Computed values

crystal; case; method; remark; Ba Bader charge [e]; total spin magnetic moment [μ_B]
one Ba atom dissolved in the fluorosilicate dielectric (SiOF) with 7% F; q = +1, average of the lowest-energy sites of the cells; r2SCAN; the glass is a bond-switching model; 1.32; 1
Ba interstitial in hydrogenated amorphous silicon nitride (a-SiN:H, 20 at.% H); q = +2, average of the lowest-energy sites of the cells; r2SCAN; "the glass is a bond-switching model; the guest binds to a flaw of the glass in some cells"; 1.58; 0
interstitial Ba in organosilicate glass (SiCOH) with CH2 making up a quarter of the inter-silicon bridges; q = +2, average of the lowest-energy sites of the cells; r2SCAN; the glass is a bond-switching model; 1.70; 0